When a Zn atom (bonded to 4 O; 2.13 Å from the defect) at an O vacancy holding one H (charge -1; as H on metal; the missing O was bonded to 1 Ga and 3 Zn; nearest metals Ga at 1.7 Å, Zn at 1.8 Å, Zn at 2.1 Å, Ga at 3.7 Å and In at 3.7 Å) in low-density amorphous structure of InGaZnO4 at 4.75 grams per cubic centimetre is calculated with LAK on r2SCAN geometries (remark: such values missed their lab check; a learned potential made the glass; it may ionize in a larger cell; metals trap two of the electrons, and in HSE06 such forms are almost never as stable as charge +1), the ⁶⁷Zn quadrupolar coupling constant C_Q is 23.7 MHz.